Within optB88-vdW//rev-vdW-DF2, *CH3C(C)C(CH2)CH3 → *CH3C(CH2)C(C)CH2 + *H over Ru(10-15) (remark: not checked against measurements) is found to have a reaction energy with each species adsorbed separately of -0.44 eV.
a pair of neutral La and Tl atoms in vacuum (lowest electronic state found, head-on collision, by centre-of-mass energy) was studied in scalar-relativistic CCSD(T) (remark: not checked against measurements; less sure, as one determinant describes the pair poorly), where its apsis of the collision at 1000 eV equals 0.790 Å.
Within r2SCAN + transition-state theory with r2SCAN vibrations, an adatom of aluminum on the Al–Ru-terminated (110) facet of Ru2Al3 in the Os2Al3 structure (ideal cut) (remark: this method missed its lab check on pure metals' adatoms; a lower path may exist; this ideal face wouldn't be stable in equilibrium; uses lower magnetic states in which it wasn't relaxed) is found to have a log10 of the defect diffusion coefficient in cm²/s at 300 °C perpendicular to [-110] of -22.4.
The reaction [C4H10O3P]* + Ru(tmm)(CO)3 → [C4H10O3P]Ru(tmm)(CO)2* + CO (Ru(tmm)(CO)3 = tricarbonyl(trimethylenemethane)ruthenium) at a full inhibitor layer of butylphosphonic acid (bound by BuPO3H2 + OH* → PC4H10O3* + H2O; 3.4 per nm²) on amorphous SiO2 with 4.1 OH per nm² (1.45 nm² cell) was studied in r2SCAN+rVV10 (remark: not checked against measurements; an unconfirmed saddle; one patch of a glass that a learned potential made; the slab has a lower form), where its saddle-point energy relative to the isolated reactants equals 1.12 eV and its activation barrier from the adsorbed state equals 1.89 eV.
Within r2SCAN, silicon carbide [F-43m, no. 216] (in shear on (111) along [11-2], other stresses relaxed) is found to have an energy increase ΔE relative to the unsheared crystal at 1.4% shear strain of 1.0 meV/atom, an energy increase ΔE relative to the unsheared crystal at 3.5% shear strain of 6.3 meV/atom, an energy increase ΔE relative to the unsheared crystal at 7% shear strain of 24.4 meV/atom, an energy increase ΔE relative to the unsheared crystal at 10.5% shear strain of 52.9 meV/atom, an energy increase ΔE relative to the unsheared crystal at 14% shear strain of 90.6 meV/atom and an energy increase ΔE relative to the unsheared crystal at 17.5% shear strain of 136.2 meV/atom.
Within LDA, 2L WS2 (R-type, AbA BcB → AbA CaC sliding) (at +2% biaxial strain, sites lettered from the bottom, anions in capitals) (remark: not checked against measurements) is found to have a monolayer 2D elastic constant C11 of 136.7 N/m and a monolayer 2D elastic constant C12 of 28.6 N/m.
The reaction SiH2(g) + Cl* → SiH2Cl* (insertion in a surface bond) at a surface Si atom that is rebonded to a step on Cl-covered Si(001)-2×1 with rebonded SB steps (4.73 nm² cell) was studied in transition-state theory on HSE06-D3(BJ)//r2SCAN+rVV10 with a ωB97M-V cluster correction (remark: not checked against measurements; a higher saddle may lie on the way), where its log10 of the rate constant in s⁻¹ from the adsorbed state at 400 °C equals 5.1, its log10 of the rate constant in s⁻¹ from the adsorbed state at 600 °C equals 7.0, its log10 of the rate constant in s⁻¹ from the adsorbed state at 800 °C equals 8.1 and its log10 of the rate constant in s⁻¹ from the adsorbed state at 1000 °C equals 8.9.
Within RPBE, zinc grain-boundary diffusion along the CSL Σ5 (210)[001] symmetric tilt boundary in face-centred cubic copper (remark: the same calculation in r2SCAN missed its lab check) is found to have an E_segr vs the solute in its ground-state site in bulk Cu (<0 = bound) of -0.15 eV.
Within LDA on r2SCAN+rVV10 geometries, a polar Pca2_1 Hf0.5Zr0.5O2(111) slab between the (0001) faces of two ruthenium electrodes shorted together (6 cation planes thick, ordered alloy, hcp Ru strained to fit the film, abrupt single-domain model, polarization counted from cubic fluorite, with 1/4 O removed for each outermost cation at its top interface) (remark: not checked against measurements) is found to have a ΔΦBn (mean of top and bottom interfaces, up minus down polarization) of -0.01 eV and an energy difference between polarization states (up minus down) of 0.11 J/m².
Within PBEsol, the band of the O-H stretch of hydrogen-bonded OH bonded to three Al (5 modes per cell) on hydroxylated α-Al2O3(1-102), with 4.1 terminal OH and 4.1 bridging OH per nm² (1.2 nm² cell) (remark: not checked against measurements; rough, from few k-points) is found to have an in-plane IR intensity per cell (x + y) of 9600 km/mol.
Within HSE06 + Boltzmann transport with a constant relaxation time, IrSn2 [Fm-3m, no. 225] (r2SCAN structure) (remark: the same calculation in r2SCAN missed its lab check on Hall coefficients for a constant mean free path) is found to have an ordinary Hall coefficient R0 in the weak-field limit at 295 K (negative for electron-like carriers) of 2.51 ×10⁻¹⁰ m³/C.
wurtzite AlN with Li on 2.08% of the cation sites and Ti on 4.17% of the cation sites (stress-free, one quasi-random Al45Ti2LiN48 cell) was studied in LDA (remark: the same calculation in r2SCAN+rVV10 missed its lab check), where its ε∞ (E ⊥ c) equals 4.67 and its out-of-plane optical dielectric constant (parallel to c) equals 4.96.